- Hg3Cd3Se2STe3 in Cm, neutral antisite tellurium on the mercury sublattice (site 2 of 2), 36-site supercell: GGA-PBEsol (remark: doubtful) net spin moment of the cell 0.248 μB, largest spin moment on one atom 0.050 μB
- ordered Ge1.5Si1.5N4 in P-6, neutral nitrogen vacancy (next to 3 Si), 28-site supercell: LDA (remark: doubtful) net spin moment of the cell 0.407 μB, largest spin moment on one atom 0.019 μB
- calcite-type ScBO3 in R-3c, nitrogen incorporated on the oxygen sublattice, doped with 16.7% nitrogen: GGA-PBE net spin moment of the cell 1 μB, largest spin moment on one atom 0.531 μB
- CaF2 in I4/mmm, oxygen incorporated on the fluorine sublattice, biaxial ε∥ = -2% on (001), 25% O: GGA-PBE net spin moment of the cell 1 μB, largest spin moment on one atom 0.831 μB